Computed values

Compound & Symmetry & Case & Method & Remark & Result \\
\hline
cobalt rhodium antimonide Co$_3$RhSb$_8$ & P1, No. 1 & - & r²SCAN & - & volume per atom 20.6 Å^3/atom \\
palladium manganese nickel sulfide Pd$_6$MnNiS$_8$ & P2/m, No. 10 & - & r²SCAN & - & volume per atom 17.2 Å^3/atom \\
Hf1 S2 Se2 Ti1 & C2/m, No. 12 & 2D form, 2 layers & HSE06+D3 & - & EA 5.27 eV \\
SrPdF4 & I4/mcm & Pb substituting for Sr, 1 in 4 & HSE06 & - & substitutional energy 5.06 eV \\
hafnium digermanide & P6$_2$22, No. 180 & - & PBEsol & - & formation enthalpy -0.53 eV/atom \\
Pt-Cu-Zn compound Pt$_9$CuZn$_2$ & P4/mmm, No. 123 & substitutional gallium on the zinc site ($\mathrm{Ga_{Zn}}$), 1 in 8 & HISS & - & near-Fermi-level density of states (DOS, window half-width ≈ 0.4 eV) 0.577 states/eV per atom \\
strontium silver vanadium telluride SrAgVTe$_3$ & P2$_1$/m, No. 11 & (1 0 0) face, 7.6 Å film & HISS & - & largest single-site spin moment (m$_{max}$) 2.270 Bohr magnetons \\
Ru-Ni-Cu-Al compound RuNiCu$_8$Al$_2$ & P3m1, No. 156 & neutral aluminum vacancy defect ($\mathrm{v_{Al}}$) (next to 8 Cu), 36-atom cell & vdW-DF-cx & - & near-Fermi-level density of states (DOS, window half-width ≈ 0.4 eV) 0.573 states/eV per atom \\
hafnium tin sulfide HfSnS$_2$ & R$\bar{3}$m, No. 166 & (11$\bar{2}$0) face, 13.9 Å film & r2SCAN+SOC & - & near-Fermi-level density of states (DOS, window half-width ≈ 0.2 eV) 0.461 states/eV per atom \\
Pt-Ni-Au compound Pt$_3$Ni$_2$Au & P4/mmm, No. 123 & (1 1 0) face, 5.8 Å film & v2-sregTM & doubtful & WF 5.38 eV \\
Rb-Au-Sn compound RbAu$_3$Sn & R3m, No. 160 & - & TM & - & near-Fermi-level density of states (DOS, window half-width ≈ 0.4 eV) 0.221 states/eV per atom \\
Pt5Ni4Cu & P4/mmm & Ga substituting for Pt (site 1 of 3), 20% Ga & LDA & - & near-Fermi-level density of states (DOS, window half-width ≈ 0.4 eV) 1.178 states/eV per atom; spin polarization P close to the Fermi level -18.40 %; total magnetic moment per cell 2.102 Bohr magnetons; largest single-site spin moment (m$_{max}$) 0.611 Bohr magnetons \\
Mg-Zr compound Mg$_4$Zr$_5$ & I4/mmm, No. 139 & (1 0 0) face, 18.8 Å film & EAM (force field) & - & γ$_{surf}$ 1.39 J/m^2 \\
vanadium niobium tantalum carbide VNb$_2$TaC$_4$ & P4/mmm, No. 123 & substitutional hafnium on the niobium site ($\mathrm{Hf_{Nb}}$), 1 in 8 & r2SCAN+SOC & doubtful: the cells may differ in a second way, such as a distortion that only some of them made, so their differences needn't come from the stated change & near-Fermi-level density of states (DOS, window half-width ≈ 0.4 eV) 0.422 states/eV per atom \\
Al3 As2 P1 & P6$_3$mc, No. 186 & (10$\bar{1}$0) face, 6.9 Å film & HSE06 & - & γ$_{surf}$ 0.74 J/m^2 \\
Nb5Au & Cmmm & (100) surface, 6.9 Å film & r²SCAN & - & γ$_{surf}$ 2.26 J/m^2 \\